Computed values

Sr2Pt3AuSn4 (space group P-4m2); PET-OMat-S (machine-learned potential); minimum optical phonon frequency ω_min at the Γ point (imaginary modes negative) -34.94 cm-1
La2Sc3Ga2N7 (space group I4mm); DFT-PBEsol; formation energy -1.18 eV per atom